DFT results

An O atom (neighbours Ga at 1.80 Å (which has 4 O), Zn at 1.98 Å (4 O), In at 2.09 Å (5 O); 2.94 Å from the defect) at interstitial H (charge -1; as H on metal; nearest metals In at 2.0 Å, In at 2.0 Å, Ga at 2.6 Å, Zn at 3.2 Å and In at 3.3 Å) in In-Ga-Zn oxide (amorphous, 2:3:1 metal atomic ratio) was studied in LAK ΔSCF on r2SCAN geometries (remark: not checked against measurements; a learned potential made the glass; usually not the lowest form at this charge; without the cell's charged background, about 0.2 eV higher per unit of positive charge), where its ΔE_B(O 1s) with respect to the pristine-film O average equals -0.30 eV.
An O atom (bonded to 3 Al at 1.77 to 1.85 Å; 2.0 Å from the defect's centre; 1.6 Å into the amorphous Al2O3 from the interface) at an O vacancy with added 2 H (charge +2; 3.0 Å into the amorphous Al2O3 from the interface) in a stack of a-Al2O3/a-SiO2 stack was studied in r2SCAN ΔSCF on HSE06 geometries (remark: atoms' shifts narrowly missed their lab check; one small model of the interface), where its XPS binding-energy shift of O 1s from the same atom's defect-free value equals 2.09 eV.
Within PBEsol ΔSCF on HSE06 geometries, an O atom (bonded to 2 Al at 1.85 to 1.94 Å, 1 Hf at 2.29 Å and 1 Zr at 2.34 Å; 2.4 Å from the defect's centre; 0.3 Å into the amorphous Al2O3 from the interface) at an O vacancy (charge 0; at the interface) in a stack of o-Hf0.5Zr0.5O2(100)/a-Al2O3 heterostructure (remark: atoms' shifts narrowly missed their lab check; one small model of the interface; the alloy is an ordered stand-in; includes this model's interface dipole) is found to have an O 1s core-level binding-energy shift relative to the mean line inside the defect-free orthorhombic Hf0.5Zr0.5O2 of 0.29 eV, an initial-state (ground-state) contribution to the O 1s CLS vs. the mean line in pristine orthorhombic Hf0.5Zr0.5O2 of 0.04 eV and a final-state part of the O 1s CLS vs. the mean line in the interior of defect-free o-Hf0.5Zr0.5O2 of 0.25 eV.
An O atom (bonded to Ru, and to O and Hf of the surface) of intact adsorbed RuO4 on pristine (001) facet of m-HfO2 (surface coverage 0.95 nm⁻²) was studied in HSE06 ΔSCF on r2SCAN+rVV10 geometries (remark: not checked against measurements; the surface is metastable, as it has a lower form; a bond of the surface opens; less sure, as electrons probably drifted into a level that the hole pulls down), where its O 1s XPS chemical shift referenced to the O atom bonded to Ru in the free RuO4 molecule equals -0.20 eV.
Within r2SCAN ΔSCF on r2SCAN+rVV10 geometries, an O atom (bonded to C; accepting 3 H bonds from O) of intact adsorbed hexafluoroacetylacetone (enol) on hydroxyl-covered hexagonal La2O3(0001) bearing 10.0 OH groups per square nanometer (surface coverage 0.83 nm⁻²) (remark: not checked against measurements; one of several forms of this termination; the surface is metastable, as it has a lower form; a bond of the surface opens; a little less sure, as it converged slowly) is found to have an O 1s CLBE shift referenced to the O bonded to C in the free Hhfac molecule of -4.22 eV and a final-state (screening) contribution to the O 1s core-level binding-energy shift relative to O bonded to C in gaseous Hhfac of -1.11 eV.
An O atom (neighbours Zn at 1.85 Å (which has 3 O), Ga at 1.87 Å (4 O), Ga at 1.91 Å (4 O); 1.99 Å from the defect) at an O vacancy (charge +2; the missing O was bonded to 1 Ga and 2 Zn; nearest metals Zn at 1.8 Å, Ga at 1.9 Å, Zn at 2.2 Å, Ga at 3.1 Å and Zn at 3.4 Å) in amorphous Ga-Zn oxide (Ga:Zn = 1:2) was studied in LAK ΔSCF on r2SCAN geometries (remark: not checked against measurements; a learned potential made the glass; includes a lasting rearrangement of the glass; without the cell's charged background, about 0.2 eV higher per unit of positive charge), where its ΔE_B(O 1s) with respect to the pristine-film O average equals 0.63 eV.
An O atom (in CHO2; bonded to C, and to Y of the surface) of reacted HCOOH (split into CHO2 (on Y) and H (on O)) on fluorinated bixbyite Y2O3(111) at a bridging F coverage of 3.1 nm⁻² (surface coverage 0.52 nm⁻²) was studied in HSE06 ΔSCF on r2SCAN+rVV10 geometries (remark: not checked against measurements; other products may be lower), where its O 1s XPS chemical shift referenced to the O atom bonded to C in the free HCOOH molecule equals -1.85 eV.
Within r2SCAN ΔSCF, the O atom (of those within 4 Å) whose 1s level changes most at an O vacancy (charge 0) in In-Ga-Zn oxide (amorphous, 1:3:2 metal atomic ratio) (remark: not checked against measurements; a learned potential made the glass; some sites include a lasting rearrangement of the glass) is found to have an O 1s XPS binding-energy shift from the element's average in the defect-free film (mean over the 4 sites with a bonding environment of 1 In, 2 Ga and 1 Zn) of 0.45 eV and an O 1s XPS binding-energy shift from the element's average in the defect-free film (mean over the 3 sites with a bonding environment of 1 In, 1 Ga and 1 Zn) of -0.26 eV.